Simulation summary

- antipolar orthorhombic (Pbca) ZrO2 with N on 3.12% of the anion sites and Cl on 3.12% of the anion sites, Zr32O60N2Cl2 supercell, zero stress: r2SCAN+rVV10 average QTAIM atomic charge of Zr 2.67 e, average QTAIM atomic charge of O -1.34 e, average QTAIM atomic charge of N -1.65 e, average QTAIM atomic charge of Cl -0.70 e
- vacancy-compensated C-doped tetragonal ZrO2 (P42/nmc), with C on 1.56% of anion sites and vacancies on 1.56% of O sites, Zr32CO62 supercell, zero stress: r2SCAN+rVV10 average QTAIM atomic charge of Zr 2.68 e, average QTAIM atomic charge of O -1.35 e, average QTAIM atomic charge of C -1.91 e